r2SCAN+U run on Ba2EuNpO6 (space group P-1) finished: unsigned on-site spin magnetic moment (Eu, w/ SOC) = 6.23 Bohr magnetons, net spin magnetic moment including spin–orbit interaction = 0.43 μB per formula unit